Calculated properties

Within ωB97X-D3(BJ), the gas-phase reaction MoOCl4 + SiF(OSiH3)3 → Mo(OSi(OSiH3)3)Cl4F (second reactant: a molecular model of a fluoride; surface modeled: silica) is found to have an atomic charge of Mo in the first reactant from Hirshfeld population analysis of 0.82 e, a length of the reacting Si–F bond in the second reactant of 1.58 Å, a Si–F Mayer bond order in the second reactant (reacting bond) of 1.22 and a Hirshfeld charge of the reacting Si atom in the second reactant of 0.63 e.

the gas-phase reaction MoO2Br2 + SiF(OH)(OSiH3)2 → MoO(OSiF(OSiH3)2)(OH)Br2 (second reactant: a molecular model of a silanol beside a fluoride; surface modeled: silica) was studied in ωB97X-D3(BJ), where its atomic charge of Mo in the first reactant from Hirshfeld population analysis equals 0.83 e, its length of the reacting H–O bond in the second reactant equals 0.96 Å and its H–O Mayer bond order in the second reactant (reacting bond) equals 0.93.

Within ωB97X-D3(BJ), the oxidative addition MoBr4(g) + H2(g) → MoH2Br4(g) is found to have an atomic charge of Mo in the first reactant from Hirshfeld population analysis of 0.49 e, a length of the H-H bond of the second reactant that undergoes reaction of 0.76 Å and a bond order (Mayer) of the second reactant's H-H bond involved in the reaction of 1.00.

the formation of Mo(SiH3O)2Br2 from MoO2Br2 and Si2H6 via gas-phase addition was studied in ωB97X-D3(BJ), where its atomic charge of Mo in the first reactant from Hirshfeld population analysis equals 0.83 e, its length of the Si-Si bond of the second reactant that undergoes reaction equals 2.33 Å, its bond order (Mayer) of the second reactant's Si-Si bond involved in the reaction equals 0.95 and its Hirshfeld charge of the reacting Si atom in the second reactant equals 0.2 e.